ordered Mg0.6Zn0.4S0.4Se0.2Te0.4 (Cm) / DFT-r2SCAN / electron band mass: 0.21 m0